DFT results

Cu₂MgO₄Zn (Pmmm) by DFT-PBEsol → mean bond length at the Cu site for 6-fold coordination 2.103 Å